Compound, Symmetry, Case, Functional, Remark, Result
SnZn2As3, Cc, "neutral vacancy on the tin sublattice (V_Sn), 36-atom supercell, referenced to the pure elements", HSE06 hybrid DFT, doubtful: it includes the strain energy of another functional's geometry, formation energy 0.7 eV
Co7Nb3Ta3, R3m, "tantalum-site tin (Sn_Ta) (16-fold site), 1-in-12 replacement", r2SCAN-L, doubtful: it includes the strain energy of another functional's geometry, substitution energy 0.3 eV
CuMn2As2O8, P-1, "neutral vacancy on the oxygen sublattice (V_O) (site 2 of 4), 26-atom supercell, referenced to the pure elements", DFT (PBEsol), -, formation energy 2.3 eV
Ba4SSe3, Pmmm, -, HSE06 hybrid DFT, -, formation energy -2.3 eV per atom
GaB4P5, Imm2, -, DSH, -, calculated widest gap near the Fermi level 1.065 eV; calculated gap between filled and empty levels 1.065 eV
Nb2Ta3Hf2C7, I4mm, "carbon-site boron (B_C) (site 6 of 7), 14.3% B substitution", AM05, -, density of states within about 0.4 eV of the Fermi level 0.316 states/eV per atom
Ta2WMn, Fm-3m, "Cr substituting for W, 25% Cr", r2SCAN meta-GGA, -, density of states within about 0.4 eV of the Fermi level 0.688 states/eV per atom
TaW3Se7Te, P3m1, "Bi substituting for Te, 1 in 4", rev-vdW-DF2, -, density of states within about 0.4 eV of the Fermi level 0.193 states/eV per atom